Computed values

| Compound | Space group | Functional | 300 K nanowire resistivity for a square cross section 8 nm on a side [micro-ohm cm] |
|---|---|---|---|
| zirconium beryllium boride Zr4BeB7 | P-6m2 | PBEsol | 23.5 |